Computed values

Formula & Space group & System & Functional & Atomic volume [Å^3/atom] \\
\hline
PtNi3Si4 & R3 & at 6 GPa & PET-OMAD-S (machine-learned potential) & 11.7 \\
monoclinic Al7Ag & #12 & P = 3 GPa & DFT (PBEsol) & 15.7 \\